Calculated properties

* amorphous SiO₂ surface bearing 4.1 OH groups per nm², reaction O-H* + MoOCl4 → O-MoOCl3* + HCl at a full inhibitor layer of butylphosphonic acid (bound by BuPO3H2 + OH* → PC4H10O3* + H2O; 3.4 per nm²), less one molecule per cell,, 1.45 nm² cell: rev-vdW-DF2//r2SCAN+rVV10 (remark: not checked against measurements; one patch of a glass that a learned potential made; the slab has a lower form) ΔE‡ relative to the separated reactants 0.96 eV, E_TS − E_IS, with the adsorbed state as initial state (IS) 2.18 eV, change in transition-state energy due to the inhibitor (inhibited − uninhibited, most favorable site on each) 1.24 eV, reaction energy from the separated reactants to the adsorbed products 0.10 eV, reaction energy to the fully separated products, referenced to the separated reactants 0.22 eV
* bare (111) face of copper, reaction [CHO2]* + HfCp(NMe2)3 → NMe2* + [CHO2]Hf(C5H5)(NMe2)2* (HfCp(NMe2)3 = (cyclopentadienyl)tris(dimethylamido)hafnium) at a full inhibitor layer of HCOOH (bound by HCOOH → CHO2* + ½ H2; 6.7 per nm²), 1.48 nm² cell: rev-vdW-DF2//r2SCAN+rVV10 (remark: not checked against measurements; a lower path may exist; a surface atom is drawn up, over an unknown barrier; an unconfirmed saddle) ΔE‡ relative to the separated reactants 0.82 eV, E_TS − E_IS, with the adsorbed state as initial state (IS) 1.66 eV
* amorphous HfO2 with 6.7 OH per nm², reaction O-H* + Hf(MeCp)2Me2 → O-Hf(MeCp)Me2* + MeCpH (Hf(MeCp)2Me2 = dimethylbis(methylcyclopentadienyl)hafnium) at a full inhibitor layer of aniline (bound by aniline + OH* → C6H6N* + H2O; 4.2 per nm²), less one molecule per cell,, 1.19 nm² cell: ωB97M-V//r2SCAN+rVV10 (remark: not checked against measurements; a surface atom is drawn up, over an unknown barrier; an unconfirmed saddle; one patch of a glass that a learned potential made) ΔE‡ relative to the separated reactants 2.19 eV, E_TS − E_IS, with the adsorbed state as initial state (IS) 3.17 eV, change in transition-state energy due to the inhibitor (inhibited − uninhibited, most favorable site on each) 2.10 eV
* 4H-SiC(0001), otherwise H-terminated, reaction SiH2(g) + CH3* → CH2(SiH3)* (insertion in a surface bond) at a surface Si atom, a neighbouring Si bears H, 0.98 nm² cell: ωB97M-V//r2SCAN+rVV10 with a CCSD(T) cluster correction (remark: not checked against measurements; a structure isn't fully relaxed) ΔE_TS with reactants at infinite separation as reference 0.73 eV
* pristine TiN(100) surface, reaction BH3 → BH2* + H* (dissociative adsorption), 1.16 nm² cell: RPBE//r2SCAN+rVV10 (remark: r2SCAN+rVV10 missed its lab check on barriers) ΔE_TS with reactants at infinite separation as reference -0.12 eV, reverse activation barrier E_a(rev) 0.39 eV
* F-doped silicon oxide (SiOF) with 7 at.% F (amorphous Si₃₆F₈O₆₈ model), reaction Si-F + H2O → Si-OH + HF of one molecule with one Si-F bond, at one 1.58 Å bond picked for a low transition state, with the attacked Si bonded to 1 F and 3 O, and the leaving F to 1 Si: PBE0-D3(BJ) on r2SCAN+rVV10 geometries (remark: barely checked against measurements; the glass is a bond-switching model; probably about 0.2 eV too low, to judge by coupled cluster on molecules) energy of the transition state with respect to the separated reactants (free molecule and glass) 0.78 eV, ΔE‡ relative to the molecule's lowest minimum beside the bond 0.40 eV
* amorphous Si₅₂N₅₆H₁₆ (a model of Si-rich SiN:H at 13 at.% H concentration), reaction Si-N + HF → Si-F + H-N of one molecule with one Si-N bond, at one 1.78 Å bond picked for a low transition state, with the attacked Si bonded to 3 N and 1 Si, and the leaving N to 3 Si at angles of 103° and 113° to the bond: rev-vdW-DF2 on r2SCAN+rVV10 geometries (remark: barely checked against measurements; the glass is a bond-switching model; probably about 0.2 eV too low, to judge by coupled cluster on molecules; the attacked bond doesn't fully break) energy of the transition state with respect to the separated reactants (free molecule and glass) -0.22 eV, ΔE‡ relative to the molecule's lowest minimum beside the bond 0.27 eV
* clean Si₀.₅Ge₀.₅(001)-(2×1) surface, pseudomorphically strained to Si (−2.0% strain), reaction PH3(g) → PH2* + H* (dissociative adsorption) at the two atoms of one dimer (bare Ge and bare Ge), 2.36 nm² cell: rev-vdW-DF2//r2SCAN+rVV10 (remark: r2SCAN+rVV10 missed its lab check on barriers; one random arrangement of the alloy) ΔE_TS with reactants at infinite separation as reference 0.11 eV, reverse activation barrier E_a(rev) 1.30 eV
* amorphous carbon-doped silicon oxide (SiCOH) with a methyl/Si molar ratio of unity (represented by Si₂₂C₂₂O₃₃H₆₆), reaction Si-O + H2O → Si-OH + H-O of one molecule with one Si-O bond, at one 1.63 Å bond picked as typical, with the attacked Si bonded to 3 O and 1 C, and the leaving O to 2 Si at an angle of 130° to the bond: r2SCAN+rVV10 (remark: barely checked against measurements; the glass is a bond-switching model; probably about 0.2 eV too low, to judge by coupled cluster on molecules) energy of the transition state with respect to the separated reactants (free molecule and glass) 1.19 eV, ΔE‡ relative to the molecule's lowest minimum beside the bond 1.64 eV
* clean Si(001)-2×1, with one Sn atom in the nearest like top site that isn't bonded to the site, reaction AsH3(g) → AsH2* + H* (dissociative adsorption) at the two atoms of one dimer (bare Si and bare Si), 2.36 nm² cell: rev-vdW-DF2//r2SCAN+rVV10 (remark: r2SCAN+rVV10 missed its lab check on barriers) ΔE_TS with reactants at infinite separation as reference -0.24 eV, reverse activation barrier E_a(rev) 1.99 eV
* hydroxylated monoclinic ZrO2(-111), with 4.5 bridging OH per nm², reaction Ru(tmm)(CO)3 → Ru(tmm)(CO)2* + CO (Ru(tmm)(CO)3 = tricarbonyl(trimethylenemethane)ruthenium) at a full inhibitor layer of 3-hexyne (bound by hexyne + H* → C6H11*; 3.0 per nm²), less one molecule per cell,, 1.33 nm² cell: rev-vdW-DF2//r2SCAN+rVV10 (remark: not checked against measurements; an unconfirmed saddle; the reference layer relaxed to a lower form) ΔE‡ relative to the separated reactants 1.65 eV, E_TS − E_IS, with the adsorbed state as initial state (IS) 2.04 eV, change in transition-state energy due to the inhibitor (inhibited − uninhibited, most favorable site on each) 0.73 eV
* amorphous WO3 with 4.1 OH per nm² (a model of tungsten's native oxide), reaction O-H* + Hf(NMe2)4 → O-Hf(NMe2)3* + HNMe2 (Hf(NMe2)4 = tetrakis(dimethylamido)hafnium) at a full inhibitor layer of trimethoxy(propyl)silane (bound by Si(nPr)(OMe)3 + H* → SiC5H13O2* + CH4O; 2.0 per nm²), less one molecule per cell,, 1.46 nm² cell: rev-vdW-DF2//r2SCAN+rVV10 (remark: not checked against measurements; from a constrained structure, not a true saddle; one patch of a glass that a learned potential made) ΔE‡ relative to the separated reactants -0.42 eV, E_TS − E_IS, with the adsorbed state as initial state (IS) 0.59 eV, change in transition-state energy due to the inhibitor (inhibited − uninhibited, most favorable site on each) 0.68 eV
* bare Co(0001), reaction CoCp2 → C10H9Co* + H* (by C-H scission; CoCp2 = bis(cyclopentadienyl)cobalt) at a full inhibitor layer of aniline (bound by aniline → C6H6N* + ½ H2; 2.0 per nm²), 1.47 nm² cell: rev-vdW-DF2//r2SCAN+rVV10 (remark: not checked against measurements; an unconfirmed saddle; the inhibitors move aside, over an unknown barrier) ΔE‡ relative to the separated reactants 0.01 eV, change in transition-state energy due to the inhibitor (inhibited − uninhibited, most favorable site on each) 1.06 eV
* OH-terminated wurtzite ZnO(0001) with a bridging hydroxyl density of 5.6 nm⁻², reaction MoO2Cl2 → MoO2Cl* + Cl*, 1.08 nm² cell: optB88-vdW//r2SCAN+rVV10 (remark: r2SCAN+rVV10 missed its lab check on barriers; a higher saddle may lie on the way; a lower path may exist; other bonds change too; the polar slab has an unscreened field) ΔE‡ relative to the separated reactants -3.13 eV
* GeO₂ glass, reaction Ge-O + HF → Ge-F + H-O of one molecule with one Ge-O bond, at one 1.73 Å bond picked for a low transition state, with the attacked Ge bonded to 4 O, and the leaving O to 2 Ge at an angle of 130° to the bond: PBE0-D3(BJ) on r2SCAN+rVV10 geometries (remark: barely checked against measurements; a learned potential made the glass; other bonds change too; probably about 0.2 eV too low, to judge by coupled cluster on molecules; the attacked bond doesn't fully break) energy of the transition state with respect to the separated reactants (free molecule and glass) 0.03 eV, ΔE‡ relative to the molecule's lowest minimum beside the bond 0.49 eV
* bare (0001) face of ruthenium, reaction Hf(OtBu)4 → Hf(OtBu)3* + OtBu* (Hf(OtBu)4 = tetrakis(tert-butoxo)hafnium) at a full inhibitor layer of ethanol (bound by EtOH → C2H5O* + ½ H2; 5.7 per nm²), 1.57 nm² cell: r2SCAN+rVV10 (remark: not checked against measurements; from a constrained structure, not a true saddle; the inhibitors move aside, over an unknown barrier) ΔE‡ relative to the separated reactants 2.72 eV, E_TS − E_IS, with the adsorbed state as initial state (IS) 3.59 eV, change in transition-state energy due to the inhibitor (inhibited − uninhibited, most favorable site on each) 5.16 eV
* disordered RuO2 layer on Ru(0001), with 3.8 OH per nm² (a model of ruthenium's native oxide), reaction Ru(tmm)(CO)3 → Ru(CO)3* + tmm* (Ru(tmm)(CO)3 = tricarbonyl(trimethylenemethane)ruthenium), 1.57 nm² cell: optB88-vdW//r2SCAN+rVV10 (remark: r2SCAN+rVV10 missed its lab check on barriers; its electronic state is in doubt; one patch of a glass that a learned potential made) ΔE‡ relative to the separated reactants 0.83 eV
* amorphous TiO₂ surface bearing 4.1 OH groups per nm², reaction [C5H7O2]* + HfCl4 → Cl* + [C5H7O2]HfCl3* at a full inhibitor layer of acetylacetone (enol) (bound by Hacac + OH* → C5H7O2* + H2O; 2.0 per nm²), 1.46 nm² cell: optB88-vdW//r2SCAN+rVV10 (remark: not checked against measurements; a higher saddle may lie on the way; one patch of a glass that a learned potential made) ΔE‡ relative to the separated reactants -0.71 eV, E_TS − E_IS, with the adsorbed state as initial state (IS) 1.21 eV
* Si₄O₅N₂ glass, reaction Si-O + H2O → Si-OH + H-O of one molecule with one Si-O bond, at one 1.61 Å bond picked as typical, with the attacked Si bonded to 3 O and 1 N, and the leaving O to 2 Si at an angle of 149° to the bond: r2SCAN+rVV10 (remark: barely checked against measurements; a learned potential made the glass; probably about 0.2 eV too low, to judge by coupled cluster on molecules) energy of the transition state with respect to the separated reactants (free molecule and glass) 1.83 eV, ΔE‡ relative to the molecule's lowest minimum beside the bond 2.02 eV
* bare (110) face of tungsten, reaction HfCpCl3 → C5H4Cl3Hf* + H* (by C-H scission; HfCpCl3 = trichloro(cyclopentadienyl)hafnium), 1.13 nm² cell: optB88-vdW//r2SCAN+rVV10 (remark: r2SCAN+rVV10 missed its lab check on barriers; a lower path may exist) ΔE‡ relative to the separated reactants -2.20 eV
* bare (110) face of molybdenum, reaction MoO2Cl2 → MoO2Cl* + Cl* at a full inhibitor layer of HCOOH (bound by HCOOH → CHO2* + ½ H2; 7.2 per nm²), 1.54 nm² cell: optB88-vdW//r2SCAN+rVV10 (remark: not checked against measurements; the top may be a constrained point on the way into the layer) ΔE‡ relative to the separated reactants 0.75 eV
* Al₂SiO₅ glass, reaction Al-O + H2O → Al-OH + H-O of one molecule with one Al-O bond, at one 1.8 Å bond picked as typical, with the attacked Al bonded to 4 O, and the leaving O to 3 Al at angles of 123° and 127° to the bond: rev-vdW-DF2 on r2SCAN+rVV10 geometries (remark: barely checked against measurements; a learned potential made the glass; other bonds change too; probably about 0.2 eV too low, to judge by coupled cluster on molecules; the search is unsure in glasses with a metal; the attacked bond doesn't fully break) energy of the transition state with respect to the separated reactants (free molecule and glass) 1.82 eV, ΔE‡ relative to the molecule's lowest minimum beside the bond 0.94 eV
* amorphous Al2O3 with 7.2 OH per nm², reaction [C5H5N]* + Mo(CO)6 → [C5H5N]Mo(CO)5* + CO at a full inhibitor layer of pyridine (bound by pyridine → pyridine*; 0.9 per nm²), 1.11 nm² cell: HSE06-D3(BJ)//r2SCAN+rVV10 (remark: not checked against measurements; from a constrained structure, not a true saddle; one patch of a glass that a learned potential made; the slab has a lower form) ΔE‡ relative to the separated reactants 1.40 eV, E_TS − E_IS, with the adsorbed state as initial state (IS) 2.39 eV
* amorphous Si3N4 with 4.3 NH2 and 4.3 NH per nm², reaction [C6H5O]* + MoO2Cl2 → Cl* + [C6H5O]MoO2Cl at a full inhibitor layer of phenol (bound by phenol → C6H5O* + H*; 1.7 per nm²), 1.16 nm² cell: HSE06-D3(BJ)//r2SCAN+rVV10 (remark: not checked against measurements; its edge-sharing tetrahedra may be unusually reactive; one patch of a glass that a learned potential made; the slab has a lower form) ΔE‡ relative to the separated reactants 0.48 eV, E_TS − E_IS, with the adsorbed state as initial state (IS) 2.02 eV, reaction energy from the separated reactants to the adsorbed products -0.65 eV, reaction energy to the fully separated products, referenced to the separated reactants 0.54 eV